DFT results

outward diffusion of F at the Al-terminated Al3Ti(110) surface (the most weakly bound atom of an adsorbed layer of 5.7 F atoms/nm² (4 per cell), with the others left on the surface, from its most stable site up to 2.15 Å deep to that on the surface) was studied in r2SCAN+rVV10 on rescaled rev-vdW-DF2 geometries (remark: not checked against measurements; a lower route may have been missed), where its energy barrier for the entire pathway, neglecting zero-point vibrational energy equals 1.23 eV.